According to PBEsol0, Li3SbO4 in P-43m has a theoretical E_g^dir of 6.032 eV.
At the SCAN level, hexagonal WO3 in P6/mmm shows a theoretical E_g^dir of 1.694 eV. Experiment gives WO3 (P21/c) a smallest direct gap of 3.5 eV (direct optical gap, photoelectrochemical).
According to rev-vdW-DF2, NbWSe4 in P-6m2 has a near-Fermi-level density of states (DOS, window half-width ≈ 0.2 eV) of 0.466 states/eV per atom.
At the GGA-PBE level, Al2AsP in P3m1 (-1.5% biaxial strain in the (10-10) plane) shows a softest optical mode frequency at q = 0 (negative if unstable) of 82.36 cm-1 and a mean high-frequency relative permittivity of 8.771.
According to GGA-PBEsol, NbTaSi4 in F222 has a near-Fermi-level density of states (DOS, window half-width ≈ 0.2 eV) of 0.315 states/eV per atom.
According to GGA-PBEsol, AgLiH2O2 in Pm has a near-Fermi-level density of states (DOS, window half-width ≈ 0.2 eV) of 0.037 states/eV per atom.
At the PBE0@PBE level, 14H-SiC (+3% biaxial strain in (0001), no Poisson relaxation) shows a theoretical electronic band gap of 3.2 eV. In experiments on unstrained SiC (2H, P63mc), the band gap is 3.3 eV (indirect).
At the GGA-PBE level, Nb3CrP3 in Cmcm shows a maximum spin magnetic moment on a single atom of 2.290 Bohr magnetons.
At the r²SCAN level, Pb3ZrTi2O9 in P4/mmm shows a lattice parameter a of 4.035 angstrom, a c of 11.98 angstrom, a crystallographic density D_x of 8.109 g/cm^3 and a nearest-neighbor distance averaged over all atoms of 2.136 angstrom.
According to AM05, CdHg3Te4 in P-43m has a Voigt–Reuss–Hill shear modulus of 14.52 GPa, a Young's modulus (Voigt–Reuss–Hill average) of 38.72 GPa, a stiffness matrix element C11 of 50.05 GPa, a stiffness matrix element C12 of 33.11 GPa, a stiffness matrix element C44 of 20.82 GPa and a VRH Poisson's ratio of 0.334.
According to r²SCAN+rVV10, Ca2BiTaO6 in Pmm2 has a m_e* of 2.15 m₀.
At the GGA-PBE level, InGaNAs in Pmm2 shows a near-Fermi-level density of states (DOS, window half-width ≈ 0.2 eV) of 0.243 states/eV per atom and a mean magnitude of the group velocity on the Fermi surface of 5.123 10⁵ m/s.
According to r²SCAN, NbCrCN in P3m1 (biaxially strained by +1% in the (11-20) plane) has an atomic volume of 10 Å^3/atom.
According to Stillinger-Weber (force field), Zn2TeSe in P-4m2 (+1% biaxial strain in the (100) plane) has an atomic volume of 26 Å^3/atom.
According to GGA-PBEsol, Pb2NCl in P-4m2 has a near-Fermi-level density of states (DOS, window half-width ≈ 0.2 eV) of 0.466 states/eV per atom and a mean magnitude of the group velocity on the Fermi surface of 3.483 10⁵ m/s.
At the MACE-MPA-0 (machine-learned potential) level, HgMgC2O6 in R-3 shows a ΔE_f of -1.7 eV per atom.
According to EAM (force field), Co2Ni in I4/mcm has a softest optical mode frequency at q = 0 (negative if unstable) of -47.91 cm-1.
At the GGA-PBEsol level, Ca3ZnO4 in P4/mmm shows a softest optical mode frequency at q = 0 (negative if unstable) of -162.6 cm-1.
At the GW (G0W0@PBE) level, InGaPAs in P-4m2 (biaxially strained by -3.6% in the (110) plane) shows a theoretical electronic band gap of 0.8 eV.
According to r²SCAN, TiS2 in Pca2_1 has a theoretical electronic band gap of 0.5 eV. In the lab, TiS2 (1T, P-3m1) shows a band gap of 0.17 eV.
According to MACE-MPA-0 (machine-learned potential), Fe8PtNi3 in P-3m1 (uniaxially strained by -0.75% along [0001]) has an atomic volume of 12 Å^3/atom.
At the EAM (force field) level, Co2PtNi2 in R3m shows a softest optical mode frequency at q = 0 (negative if unstable) of 57.21 cm-1.
At the r²SCAN level, HgCoAs2O7 in C2/c shows a net spin moment of 0.0 μ_B/atom.
At the rev-vdW-DF2 level, BeZrCTe in R3m shows a crystallographic density D_x of 5.954 g/cm^3, a nearest-neighbor distance averaged over all atoms of 2.101 angstrom, a lattice parameter a of 3.380 angstrom, a c of 20.28 angstrom and an avg. 1NN shell distance (Zr site) of 2.022 angstrom.
According to GGA-PBE, Ni8PI in P-4 (constrained to the Pd8PI lattice) has a near-Fermi-level density of states (DOS, window half-width ≈ 0.2 eV) of 1.436 states/eV per atom, a near-E_F spin polarization of -63.33 % and a maximum spin magnetic moment on a single atom of 0.524 Bohr magnetons.
According to GGA-PBE, GeSi9 in I-4m2 (-0.8% uniaxial strain along [100]) has a directionally averaged hole effective mass (harmonic mean) of 0.207 m₀.
At the GGA-PBE level, Ag2Cd in Immm shows an atomic volume of 19 Å^3/atom.
According to GGA-PBEsol, Ti2Ni2AlSb in R3m (biaxially strained by +1.6% in the (0001) plane) has an atomic volume of 16 Å^3/atom.
At the DFT-LDA level, In4AlP5 in R3m (biaxially strained by -2% in the (0001) plane) shows a strain energy per atom of 9.428 meV atom⁻¹ and a ⟨σ_∥⟩ (tension positive) of -3.243 GPa.
According to GGA-PBE, Mn3RhN in Pm-3m (biaxially strained by +2.4% in the (001) plane) (remark: doubtful) has a near-Fermi-level density of states (DOS, window half-width ≈ 0.2 eV) of 1.364 states/eV per atom.
According to r²SCAN+rVV10, Sn2Ge2SSe3 in Pm (-3% biaxial strain in the (001) plane) has a strain energy per atom of 13.58 meV atom⁻¹ and a ⟨σ_∥⟩ (tension positive) of -3.006 GPa.
At the SCAN level, VW3Si8 in Immm shows a theoretical electronic band gap of 0.0 eV.